DFT results

r²SCAN+U run on Ba3Ta2MoO9 (P-3m1, #164) finished: root-mean-square displacement of Ba along one axis at 0 K = 0.035 Å, root-mean-square displacement of Ta along one axis at 0 K = 0.026 Å, root-mean-square displacement of Mo along one axis at 0 K = 0.030 Å, root-mean-square displacement of O along one axis at 0 K = 0.057 Å
DFT-r2SCAN run on B2 IrAl (Pm-3m, #221) finished: root-mean-square displacement of Ir along one axis at 0 K = 0.026 Å, root-mean-square displacement of Al along one axis at 0 K = 0.045 Å
r²SCAN+U run on Sr3YCoO6 (R-3c, #167) finished: root-mean-square displacement of Sr along one axis at 0 K = 0.038 Å, root-mean-square displacement of Y along one axis at 0 K = 0.033 Å, root-mean-square displacement of Co along one axis at 0 K = 0.034 Å, root-mean-square displacement of O along one axis at 0 K = 0.055 Å
r²SCAN+rVV10 run on Ba2CaGa2As4 (C2/m, #12) finished: root-mean-square displacement of Ba along one axis at 0 K = 0.042 Å, root-mean-square displacement of Ca along one axis at 0 K = 0.052 Å, root-mean-square displacement of Ga along one axis at 0 K = 0.045 Å, root-mean-square displacement of As along one axis at 0 K = 0.044 Å
r²SCAN+U+rVV10 run on double perovskite Cs2NaFeCl6 finished: root-mean-square displacement of Cs along one axis at 0 K = 0.049 Å, root-mean-square displacement of Na along one axis at 0 K = 0.070 Å, root-mean-square displacement of Fe along one axis at 0 K = 0.047 Å, root-mean-square displacement of Cl along one axis at 0 K = 0.064 Å
r²SCAN+U run on RbCr(SO4)2 (P-3, #147) finished: root-mean-square displacement of Rb along one axis at 0 K = 0.054 Å, root-mean-square displacement of Cr along one axis at 0 K = 0.039 Å, root-mean-square displacement of S along one axis at 0 K = 0.041 Å, root-mean-square displacement of O along one axis at 0 K = 0.061 Å
DFT-r2SCAN run on RuO2 (Pa-3) finished: root-mean-square displacement of Ru along one axis at 0 K = 0.028 Å, root-mean-square displacement of O along one axis at 0 K = 0.048 Å
DFT-r2SCAN run on Sm2ReO5 (P4/n) finished: root-mean-square displacement of Sm along one axis at 0 K = 0.031 Å, root-mean-square displacement of Re along one axis at 0 K = 0.026 Å, root-mean-square displacement of O along one axis at 0 K = 0.055 Å
DFT-r2SCAN run on Zr2CS MAX phase (P63/mmc, #194) finished: root-mean-square displacement of Zr along one axis at 0 K = 0.032 Å, root-mean-square displacement of C along one axis at 0 K = 0.053 Å, root-mean-square displacement of S along one axis at 0 K = 0.044 Å
r²SCAN+U+rVV10 run on Tl2MnF5·H2O (Cmcm, #63) finished: root-mean-square displacement of Tl along one axis at 0 K = 0.044 Å, root-mean-square displacement of Mn along one axis at 0 K = 0.044 Å, root-mean-square displacement of O along one axis at 0 K = 0.079 Å, root-mean-square displacement of H along one axis at 0 K = 0.141 Å, root-mean-square displacement of F along one axis at 0 K = 0.073 Å
DFT-r2SCAN run on Y2Se2S (Cmcm, #63) finished: root-mean-square displacement of Y along one axis at 0 K = 0.041 Å, root-mean-square displacement of Se along one axis at 0 K = 0.043 Å, root-mean-square displacement of S along one axis at 0 K = 0.050 Å
DFT-r2SCAN run on Ga2GeS (I-42d, #122) finished: root-mean-square displacement of Ga along one axis at 0 K = 0.045 Å, root-mean-square displacement of Ge along one axis at 0 K = 0.042 Å, root-mean-square displacement of S along one axis at 0 K = 0.050 Å
DFT-r2SCAN run on D03 Ta3W finished: root-mean-square displacement of Ta along one axis at 0 K = 0.028 Å, root-mean-square displacement of W along one axis at 0 K = 0.028 Å
DFT-r2SCAN run on ScNi4As2 (P42/mnm, #136) finished: root-mean-square displacement of Sc along one axis at 0 K = 0.048 Å, root-mean-square displacement of Ni along one axis at 0 K = 0.043 Å, root-mean-square displacement of As along one axis at 0 K = 0.038 Å
DFT-r2SCAN run on Y3Cu3Sb4 (I-43d, #220) finished: root-mean-square displacement of Y along one axis at 0 K = 0.042 Å, root-mean-square displacement of Cu along one axis at 0 K = 0.044 Å, root-mean-square displacement of Sb along one axis at 0 K = 0.035 Å
r²SCAN+rVV10 run on o'-P2O5 (Pnma) finished: root-mean-square displacement of P along one axis at 0 K = 0.041 Å, root-mean-square displacement of O along one axis at 0 K = 0.058 Å
r²SCAN+U run on UVO5 (Pbcm, #57) finished: root-mean-square displacement of U along one axis at 0 K = 0.025 Å, root-mean-square displacement of V along one axis at 0 K = 0.040 Å, root-mean-square displacement of O along one axis at 0 K = 0.061 Å
r²SCAN+rVV10 run on ZnIn2SnAs4 (I-42m, #121) finished: root-mean-square displacement of Zn along one axis at 0 K = 0.049 Å, root-mean-square displacement of In along one axis at 0 K = 0.041 Å, root-mean-square displacement of Sn along one axis at 0 K = 0.039 Å, root-mean-square displacement of As along one axis at 0 K = 0.042 Å
DFT-r2SCAN run on BaGeTeO6 (P-31c) finished: root-mean-square displacement of Ba along one axis at 0 K = 0.038 Å, root-mean-square displacement of Ge along one axis at 0 K = 0.035 Å, root-mean-square displacement of Te along one axis at 0 K = 0.030 Å, root-mean-square displacement of O along one axis at 0 K = 0.055 Å
DFT-r2SCAN run on B2 NiAl (Pm-3m, #221) finished: root-mean-square displacement of Ni along one axis at 0 K = 0.043 Å, root-mean-square displacement of Al along one axis at 0 K = 0.048 Å
DFT-r2SCAN run on Er2Rh3Si (R-3m) finished: root-mean-square displacement of Er along one axis at 0 K = 0.035 Å, root-mean-square displacement of Rh along one axis at 0 K = 0.036 Å, root-mean-square displacement of Si along one axis at 0 K = 0.050 Å
r²SCAN+rVV10 run on ZnInAlSe4 (I-4) finished: root-mean-square displacement of Zn along one axis at 0 K = 0.049 Å, root-mean-square displacement of In along one axis at 0 K = 0.041 Å, root-mean-square displacement of Al along one axis at 0 K = 0.053 Å, root-mean-square displacement of Se along one axis at 0 K = 0.044 Å
DFT-r2SCAN run on Na4OI2 (I4/mmm, #139) finished: root-mean-square displacement of Na along one axis at 0 K = 0.073 Å, root-mean-square displacement of O along one axis at 0 K = 0.064 Å, root-mean-square displacement of I along one axis at 0 K = 0.048 Å
DFT-r2SCAN run on Ti5GeSb2 (I4/mcm) finished: root-mean-square displacement of Ti along one axis at 0 K = 0.043 Å, root-mean-square displacement of Ge along one axis at 0 K = 0.038 Å, root-mean-square displacement of Sb along one axis at 0 K = 0.034 Å